Calculated properties

MS1 gives hexagonal NiCu6Ge in P-6m2 a ΔH_f of 0.0 eV/atom.
PBEsol+SOC gives Hf5Se4 in I4/m (remark: doubtful: it includes the strain energy of another functional's geometry) a ΔH_f of -1.0 eV/atom.
PET-OMat-S (machine-learned potential) gives WFeNi6 in P4/mmm a ΔH_f of 0.0 eV/atom.
DFT-HSE06 gives orthorhombic Co2Pd2Ni3 in Imm2 (remark: doubtful: it includes the strain energy of another functional's geometry) a ΔH_f of -0.2 eV/atom.
MS0 gives monoclinic In6NP3As2 in Pm (remark: doubtful: it includes the strain energy of another functional's geometry) a ΔH_f of -0.1 eV/atom.
DFT-HSE06 predicts that cubic ScCo2Sn in Pm-3m (remark: doubtful: it includes the strain energy of another functional's geometry) has a ΔH_f of -0.3 eV/atom.
RPA@r2SCAN gives Mg2Ti4CN in P-3m1 a ΔH_f of -0.7 eV/atom.
DFT (LDA) predicts that Cr3Co in Pm-3n (remark: doubtful) has a ΔH_f of 0.0 eV/atom.